DFT results

| formula | space group | system | functional | γ$_{surf}$ [J/m2] | lab value |
|---|---|---|---|---|---|
| Cd (elemental cadmium) | Fm$\bar{3}$m | (001) facet, thickness t = 13.5 Å | SevenNet-0 (machine-learned potential) | 0.38 | Cd (phase not stated): mean surface energy 0.67 J/m² (573 K) |
| wurtzite indium monoantimonide (10$\bar{1}$0) surface | - | thickness t = 15.9 Å | DFT (PBEsol) | 0.39 | - |